We ran PBEsol on NaLiTa2S4 [P-3m1] and found that its ε(0) is 13.2. When dibarium stannate [Fddd, No. 70] is calculated with SG4, the ε(0) is 11.4. When MgZn₃Te₄ [P3m1, No. 156] is calculated with PBEsol (remark: doubtful), the ε(0) is 10.5. We ran r2SCAN on BaMg₂Si₂O₇ [C2/c, No. 15] (-2% strain applied along the [100] axis) and found that its ε(0) is 9.1. We ran PBEsol on BaLi₂GeS₄ [I-42m, No. 121] and found that its ε(0) is 9.3. We ran PBEsol on Na₃NO₃Se [R3c, No. 161] and found that its ε(0) is 6.3. When CsNaTa₂O₆ [Amm2, No. 38] is calculated with PBEsol, the ε(0) is 256.2. When Zn2P2O7 (α, C2/c) is measured, the static permittivity is 7.5 (ceramic, at microwave frequencies, sintered at 875 C for 2 h). We ran r2SCAN on dizinc pyrophosphate [P2₁/c, No. 14] and found that its ε(0) is 8.8. When IrAuS₄ [P2/m, No. 10] is calculated with PBEsol (remark: doubtful), the ε(0) is 18.5. We ran PBEsol on Al₅PAs₂Sb₂ [I-4m2, No. 119] (remark: doubtful) and found that its ε(0) is 12.5. We ran PBEsol on CaIn₂GeO₆ [R-3, No. 148] and found that its ε(0) is 10.8. We ran PBEsol on KLaI4 [P4/mmm] and found that its ε(0) is 11.8. We ran PBEsol on CaSF [C2/m, No. 12] and found that its ε(0) is 11.1. When disodium peroxide [P6₃/mmc, No. 194] is calculated with PBEsol, the ε(0) is 7.0. When GaAl₄N₅ [I4/m, No. 87] is calculated with PBEsol, the ε(0) is 22.1. Experiment gives unstrained GaN (zincblende, F-43m) a static permittivity of 9.4 (300 K). We ran PBEsol on zinc-blende GaN [F-43m] (-1.6% uniaxial strain along [110]) and found that its ε(0) is 10.4.